single Cl atom on clean rutile-phase TiO₂(110), coverage 0.87 per nm² / rev-vdW-DF2//r2SCAN+rVV10 (remark: not checked against measurements; a self-trapped state could be lower; the gap nearly closes, so it's sensitive to the cell and method; depends on the slab's thickness; a bond of the surface opens) / ΔE_ads (negative means binding): -1.09 eV / E_ads (vs. ½ Cl₂): 0.32 eV
TaCl₅ adsorption on Si(100)-2×1 with a single H on each atom of every dimer, coverage 0.85 per nm², intact / HSE06-D3//r2SCAN+rVV10 (remark: not checked against measurements) / ΔE_ads (negative means binding): -1.00 eV
RuO₄ adsorbed on the α-cristobalite SiO₂ (101) surface with 2.4 OSiMe3 nm⁻² and 2.4 OH nm⁻², coverage 0.61 per nm², intact / RPA@PBEsol//r2SCAN+rVV10 (remark: not checked against measurements; one of several forms of this termination; at best metastable, as a reacted form is lower in r2SCAN+rVV10) / ΔE_ads (negative means binding): -0.37 eV
AlCl3 adsorbed on fluorinated hexagonal La2O3(0001), with 15.0 F per nm², coverage 0.83 per nm², intact / r2SCAN+rVV10 (remark: not checked against measurements; one of several forms of this termination; counts from the monomer, though the vapour can be largely dimers; the surface is metastable, as it has a lower form; a bond of the surface opens) / ΔE_ads (negative means binding): -2.59 eV
Rh(acac)3 adsorbed on Rh(111) precovered with 2.5 CH3 per nm², 1.57 nm² cell, acac: acetylacetonate / r2SCAN+rVV10//rev-vdW-DF2 (remark: the same calculation in rev-vdW-DF2 missed its lab check on clean surfaces; the search may have missed a lower arrangement of the layer; the slab's lower magnetic state isn't used) / binding energy to the surface (negative if bound): -2.86 eV / coverage-induced change in adsorption energy from the clean surface (positive if weaker): 0.42 eV
acetylacetone (enol) adsorbed on bare Ge(100), with buckled dimers (p(2×2)), coverage 0.78 per nm², intact / RPA@PBEsol//r2SCAN+rVV10 (remark: this method missed its lab check) / ΔE_ads (negative means binding): -1.22 eV
AlMe2(OiPr) adsorbed on Ru(0001), with a full layer of H in fcc hollows, coverage 0.99 per nm², intact / vdW-DF2 (remark: not checked against measurements; counts from the monomer, though the vapour can be largely dimers; at best metastable, as a reacted form is lower in r2SCAN+rVV10) / ΔE_ads (negative means binding): -0.59 eV
Hf(NMe2)4 adsorbed on Si0.5Ge0.5(100)-(2×1), with one H on each dimer atom, coverage 0.82 per nm², intact / RPA@PBEsol//r2SCAN+rVV10 (remark: not checked against measurements; one random arrangement of the alloy) / ΔE_ads (negative means binding): -0.48 eV
GaEt3 adsorbed on bare InP(110), coverage 0.68 per nm², intact / RPBE-D3//r2SCAN+rVV10 (remark: the same calculation in r2SCAN+rVV10 missed its lab check) / ΔE_ads (negative means binding): -1.18 eV
SiMe3F adsorbed on bare NiSi(010), in the setting Pnma, whose b is the shortest axis, coverage 0.89 per nm², intact / rev-vdW-DF2 (remark: not checked against measurements; the thin slab distorts; the surface is metastable, as it has a lower form; at best metastable, as a reacted form is lower in r2SCAN+rVV10) / ΔE_ads (negative means binding): -0.39 eV
RuCp2 adsorbed on hydroxylated monoclinic HfO2(-111), with 2.3 terminal OH and 2.3 bridging OH per nm², coverage 0.76 per nm², intact / RPBE-D3//r2SCAN+rVV10 (remark: not checked against measurements) / ΔE_ads (negative means binding): -0.66 eV
CH₂NH–TiSi₂(131) adsorption system (Strukturbericht C54 substrate, Si/Ti termination, Miller indices in the a < b < c setting) / rev-vdW-DF2 (remark: this method missed its lab check) / binding energy to the surface (negative if bound): -2.26 eV / E_form (ref. CH₄(g), NH₃(g), H₂(g)): 0.15 eV